Task: estimate the r2SCAN meta-GGA result for Be4SiO3N2 (I-4m2).
Answer: density 3.12 g/cm³, energy above competing phases 32 meV/atom and cohesive energy 6.11 eV/atom

Task: estimate the r2SCAN meta-GGA result for B3Fe5Mn (Cmcm).
Answer: density 7.18 g/cm³, energy above competing phases 20 meV/atom, cohesive energy 5.26 eV/atom and states at Fermi level 0.39 per eV per atom

Q: What does r2SCAN+rVV10 give for GeO7V2 (P21/c)?
A: The density is 4.88 g/cm³, the energy above competing phases is 19 meV/atom and the cohesive energy is 5.69 eV/atom.

Task: estimate the r2SCAN meta-GGA result for Ag3CuNi (P4/nmm).
Answer: density 10.03 g/cm³, energy above competing phases 123 meV/atom, cohesive energy 3.31 eV/atom and states at Fermi level 0.47 per eV per atom

Q: What does r2SCAN+rVV10 give for simple cubic Bi (Pm-3m)?
A: The density is 10.24 g/cm³, the energy above competing phases is 54 meV/atom, the cohesive energy is 2.47 eV/atom and the states at Fermi level is 0.53 per eV per atom.
When Bi (A7, R-3m) is measured, the density is 9.8 g/cm³ (293 K). When Bi (R-3m) is measured, the cohesive energy is 207.1 kJ/mol, or 2.146 eV per atom (sublimation enthalpy at 298 K).

Task: estimate the r2SCAN+rVV10 result for MgSe5Si2 (C2/c).
Answer: density 3.85 g/cm³, energy above competing phases 45 meV/atom and cohesive energy 3.83 eV/atom

Q: What does r2SCAN+rVV10 give for Bi2Cu2O5 (Pbcn)?
A: The density is 8.73 g/cm³, the energy above competing phases is 39 meV/atom and the cohesive energy is 4.15 eV/atom.

Task: estimate the r2SCAN+rVV10 result for GeNi3S5 (R-3m).
Answer: density 4.70 g/cm³, energy above competing phases 13 meV/atom and cohesive energy 4.26 eV/atom

Task: estimate the r2SCAN+rVV10 result for F6NbSn (R-3).
Answer: density 4.63 g/cm³, energy above competing phases 60 meV/atom, cohesive energy 4.88 eV/atom and states at Fermi level 0.01 per eV per atom

Task: estimate the r2SCAN meta-GGA result for Ga2MgO6Ti (R3).
Answer: density 5.16 g/cm³, energy above competing phases 44 meV/atom and cohesive energy 5.54 eV/atom

Task: estimate the r2SCAN+rVV10 result for AsAu2PZr (Pm).
Answer: density 10.11 g/cm³, energy above competing phases 63 meV/atom, cohesive energy 4.62 eV/atom and states at Fermi level 0.28 per eV per atom

Task: estimate the r2SCAN meta-GGA result for LaInO3 (lanthanum indate) (Pnma).
Answer: density 6.38 g/cm³ and cohesive energy 5.74 eV/atom

Q: What does r2SCAN meta-GGA give for Al8Fe4Th (I4/mmm)?
A: The density is 5.71 g/cm³, the energy above competing phases is -36 meV/atom, the cohesive energy is 4.46 eV/atom and the states at Fermi level is 0.48 per eV per atom.

Q: What does r2SCAN+rVV10 give for FIrS (Pbcn)?
A: The density is 9.43 g/cm³, the energy above competing phases is 156 meV/atom, the cohesive energy is 4.70 eV/atom and the states at Fermi level is 0.03 per eV per atom.

Q: What does r2SCAN meta-GGA give for O2Zn3 (P3m1)?
A: The density is 5.56 g/cm³, the energy above competing phases is 152 meV/atom, the cohesive energy is 3.18 eV/atom and the states at Fermi level is 0.03 per eV per atom.

Task: estimate the r2SCAN meta-GGA result for VWNi2 (P21/m).
Answer: density 11.79 g/cm³, energy above competing phases 51 meV/atom, cohesive energy 5.62 eV/atom and states at Fermi level 0.69 per eV per atom

Q: What does r2SCAN+rVV10 give for Bi2LuV (P3m1)?
A: The density is 9.96 g/cm³, the energy above competing phases is 38 meV/atom, the cohesive energy is 4.10 eV/atom and the states at Fermi level is 0.36 per eV per atom.

Q: What does r2SCAN meta-GGA give for B19Ba3O7 (C2)?
A: The density is 4.17 g/cm³, the energy above competing phases is 44 meV/atom and the cohesive energy is 6.33 eV/atom.

Q: What does r2SCAN meta-GGA give for NiPdSi (P-62m)?
A: The density is 8.60 g/cm³, the energy above competing phases is 41 meV/atom, the cohesive energy is 5.08 eV/atom and the states at Fermi level is 0.23 per eV per atom.

Task: estimate the r2SCAN+U result for LiMn2O4 (lithium manganate) (P41).
Answer: density 4.26 g/cm³
As measured, LiMn2O4 (spinel, Fd-3m) has a density of 4.2 g/cm³ (theoretical (X-ray) density).

Q: What does r2SCAN meta-GGA give for KZn2Po2 (I4/mmm)?
A: The density is 6.59 g/cm³, the energy above competing phases is 247 meV/atom, the cohesive energy is 1.94 eV/atom and the states at Fermi level is 0.29 per eV per atom.

Task: estimate the r2SCAN meta-GGA result for Mo8N12Ni3 (P312).
Answer: density 8.01 g/cm³, energy above competing phases 58 meV/atom, cohesive energy 5.46 eV/atom and states at Fermi level 0.33 per eV per atom

Task: estimate the r2SCAN meta-GGA result for InO3Sc (R-3).
Answer: density 5.65 g/cm³ and cohesive energy 5.81 eV/atom

Task: estimate the r2SCAN meta-GGA result for Ba4Ir5Ni5O30Rb6 (R-3m).
Answer: density 6.70 g/cm³, energy above competing phases 42 meV/atom, cohesive energy 4.59 eV/atom and states at Fermi level 0.28 per eV per atom